## gas-phase reaction NbO(NEtMe)3 → NbO(NEtMe)2 + NEtMe
a collision-limit estimate on ωB97M-V//PBE0-D3(BJ) results
remark: not checked against measurements
maximum possible log10 k∞ at 200 °C, k∞ in s⁻¹: -17.1
maximum possible log10 k∞ at 300 °C, k∞ in s⁻¹: -10.5
maximum possible log10 k∞ at 400 °C, k∞ in s⁻¹: -5.8

## the gas-phase reaction Rh(EtCp)(cod) → Rh(cod) + EtCp, cod: 1,5-cyclooctadiene
a collision-limit estimate on ωB97M-V//PBE0-D3(BJ) results
remark: not checked against measurements; unsure, as CCSD(T) disagrees
maximum possible log10 k∞ at 200 °C, k∞ in s⁻¹: -21.3
maximum possible log10 k∞ at 300 °C, k∞ in s⁻¹: -13.8
maximum possible log10 k∞ at 400 °C, k∞ in s⁻¹: -8.6

## gas-phase reaction [SnMe2]2 → 2 SnMe2
a collision-limit estimate on CCSD(T)//PBE0-D3(BJ) results
remark: not checked against measurements
maximum possible log10 k∞ at 200 °C, k∞ in s⁻¹: 4.6
maximum possible log10 k∞ at 300 °C, k∞ in s⁻¹: 6.9
maximum possible log10 k∞ at 400 °C, k∞ in s⁻¹: 8.6

## gas-phase reaction Ag(thd) → Ag + thd, thd: 2,2,6,6-tetramethyl-3,5-heptanedionato
a collision-limit estimate on CCSD(T)//PBE0-D3(BJ) results
remark: not checked against measurements
maximum possible log10 k∞ at 200 °C, k∞ in s⁻¹: -8.8
maximum possible log10 k∞ at 300 °C, k∞ in s⁻¹: -4.1
maximum possible log10 k∞ at 400 °C, k∞ in s⁻¹: -0.8

## gas-phase reaction Y(SMe)3 → Y(SMe)2 + SMe
a collision-limit estimate on CCSD(T)//PBE0-D3(BJ) results
remark: not checked against measurements
maximum possible log10 k∞ at 200 °C, k∞ in s⁻¹: -22.0
maximum possible log10 k∞ at 300 °C, k∞ in s⁻¹: -14.8
maximum possible log10 k∞ at 400 °C, k∞ in s⁻¹: -9.7

## gas-phase reaction ZrMe4 → ZrMe3 + Me
a collision-limit estimate on PBE0-D3(BJ) results
remark: not checked against measurements
maximum possible log10 k∞ at 200 °C, k∞ in s⁻¹: -15.2
maximum possible log10 k∞ at 300 °C, k∞ in s⁻¹: -9.3
maximum possible log10 k∞ at 400 °C, k∞ in s⁻¹: -5.2

## the gas-phase reaction InF2(OH) → InF2 + OH
a collision-limit estimate on r2SCAN-D4//PBE0-D3(BJ) results
remark: not checked against measurements
maximum possible log10 k∞ at 200 °C, k∞ in s⁻¹: -17.7
maximum possible log10 k∞ at 300 °C, k∞ in s⁻¹: -11.6
maximum possible log10 k∞ at 400 °C, k∞ in s⁻¹: -7.3

## gas-phase reaction TeMe(NH2) → TeMe + NH2
a collision-limit estimate on r2SCAN-D4//PBE0-D3(BJ) results
remark: not checked against measurements; spin-orbit coupling is treated only roughly
maximum possible log10 k∞ at 200 °C, k∞ in s⁻¹: -4.9
maximum possible log10 k∞ at 300 °C, k∞ in s⁻¹: -1.0
maximum possible log10 k∞ at 400 °C, k∞ in s⁻¹: 1.8

## gas-phase reaction AgCl → Ag + Cl
a collision-limit estimate on r2SCAN-D4//PBE0-D3(BJ) results
remark: not checked against measurements
maximum possible log10 k∞ at 200 °C, k∞ in s⁻¹: -19.9
maximum possible log10 k∞ at 300 °C, k∞ in s⁻¹: -13.8
maximum possible log10 k∞ at 400 °C, k∞ in s⁻¹: -9.6

## gas-phase reaction Si(iPr)Cl3 → SiCl3 + iPr
a collision-limit estimate on CCSD(T)//PBE0-D3(BJ) results
remark: not checked against measurements
maximum possible log10 k∞ at 200 °C, k∞ in s⁻¹: -20.8
maximum possible log10 k∞ at 300 °C, k∞ in s⁻¹: -13.6
maximum possible log10 k∞ at 400 °C, k∞ in s⁻¹: -8.7

## gas-phase reaction Hf(OMe)4(OH2) → Hf(OMe)4 + H2O
a collision-limit estimate on CCSD(T)//PBE0-D3(BJ) results
remark: not checked against measurements
maximum possible log10 k∞ at 200 °C, k∞ in s⁻¹: 12.2
maximum possible log10 k∞ at 300 °C, k∞ in s⁻¹: 12.9

## gas-phase reaction [InMe2(OH)]2 → 2 InMe2(OH)
a collision-limit estimate on PBE0-D3(BJ) results
remark: not checked against measurements
maximum possible log10 k∞ at 200 °C, k∞ in s⁻¹: -1.2
maximum possible log10 k∞ at 300 °C, k∞ in s⁻¹: 2.5
maximum possible log10 k∞ at 400 °C, k∞ in s⁻¹: 5.1

## gas-phase reaction SeMe2 → SeMe + Me
a collision-limit estimate on ωB97M-V//PBE0-D3(BJ) results
remark: not checked against measurements
maximum possible log10 k∞ at 200 °C, k∞ in s⁻¹: -10.5
maximum possible log10 k∞ at 300 °C, k∞ in s⁻¹: -5.6
maximum possible log10 k∞ at 400 °C, k∞ in s⁻¹: -2.1

## gas-phase reaction P(vinyl)3 → P(vinyl)2 + vinyl
a collision-limit estimate on PBE0-D3(BJ) results
remark: not checked against measurements
maximum possible log10 k∞ at 200 °C, k∞ in s⁻¹: -13.4
maximum possible log10 k∞ at 300 °C, k∞ in s⁻¹: -7.7
maximum possible log10 k∞ at 400 °C, k∞ in s⁻¹: -3.7

## the gas-phase reaction GeCl2(OMe2) → GeCl2 + Me2O
a collision-limit estimate on ωB97M(2)//PBE0-D3(BJ) results
remark: not checked against measurements
maximum possible log10 k∞ at 200 °C, k∞ in s⁻¹: 10.3
maximum possible log10 k∞ at 300 °C, k∞ in s⁻¹: 11.5
maximum possible log10 k∞ at 400 °C, k∞ in s⁻¹: 12.4

## gas-phase reaction SiF3(OSiMe3) → SiF3 + OSiMe3
a collision-limit estimate on ωB97M(2)//PBE0-D3(BJ) results
remark: not checked against measurements
maximum possible log10 k∞ at 200 °C, k∞ in s⁻¹: -48.1
maximum possible log10 k∞ at 300 °C, k∞ in s⁻¹: -36.3
maximum possible log10 k∞ at 400 °C, k∞ in s⁻¹: -28.0